DFT results

Task: estimate the DFT (r2SCAN) result for Ca2MnPt3Ga4 (space group P-4m2).
Answer: per-atom electron population of the occupied Ga(4p) states 2.4 and centroid of the occupied Ga 4p PDOS (E_F = 0) -3.20 eV

Task: estimate the DFT (r2SCAN) result for NaCu₂SnF₈ (space group Cmmm, No. 65).
Answer: computed E_g (with SOC) 0.00 eV

Q: What does r²SCAN + spin-orbit coupling give for BaCe(PO₄)₂ (space group C2, No. 5)?
A: The valence-band spin splitting is 1 meV and the conduction band spin-splitting energy is 75 meV.

Q: What does DFT (r2SCAN) give for Ti₃Co₅P₄ (space group Pm, No. 6)?
A: The spontaneous magnetization is 0.31 T and the spin polarization of the density of states at the Fermi level is 4 %.

Q: What does DFT (r2SCAN) give for Ta₄MnRu₃ (space group Pmmm, No. 47)?
A: The total magnetic moment per atom is 0.00 Bohr magnetons per atom.

Task: estimate the DFT (r2SCAN) result for LiEu₄(CN₂)₃I₃ (space group P6₃/mmc, No. 194).
Answer: bulk-to-shear modulus ratio 2.72, longitudinal sound velocity 3.55 km/s, S-wave velocity V_S 1.76 km/s, average sound velocity 1.98 km/s, T_Debye 218 K and κ_min 0.54 W m⁻¹ K⁻¹

Task: estimate the DFT (r2SCAN) result for LiGa(SeO3)2 (space group I-42d).
Answer: hole effective mass in the ab plane 20 m₀

Q: What does r²SCAN+U give for ErCrTeO₆ (space group P3̄1c, No. 163)?
A: The bulk-to-shear modulus ratio is 1.97, the longitudinal sound velocity is 6.47 km/s, the S-wave velocity V_S is 3.56 km/s, the average sound velocity is 3.96 km/s, the T_Debye is 515 K and the κ_min is 1.4 W m⁻¹ K⁻¹.

Task: estimate the DFT (r2SCAN) result for La₄Rh (space group I4₁/amd, No. 141).
Answer: local magnetic moment on La 0.05 μ_B

Q: What does r²SCAN + spin-orbit coupling give for C₂₃H₁₄O₃ (space group P1̄, No. 2)?
A: The valence-band spin splitting is 0.00 meV, the linear-in-k valence-band spin-splitting parameter is 0.00 eV Å, the conduction band spin-splitting energy is 0.00 meV and the spin-splitting strength α in the conduction band is 0.00 eV Å.

Q: What does DFT (r2SCAN) give for Nb₂Mn₃Co (space group R3̄m, No. 166)?
A: The average Nb Bader charge is 0.73 e, the average Mn Bader charge is -0.21 e and the average Co Bader charge is -0.85 e.

Task: estimate the DFT (r2SCAN) result for PdCrIrO6 (space group P-31c).
Answer: ρ × λ (worst axis) 79.2 ×10⁻¹⁶ Ω m² and degree of transport spin polarisation 100 %